Computed values

| Compound | Space group | System | Method | Surface energy per unit area [J m-2] |
|---|---|---|---|---|
| palladium sulfide Pd3S2 | R32 | (01-12) slab | RPBE | 0.35 |
| Nb6OsPt | Pm-3 | (111) surface | r²SCAN | 2.87 |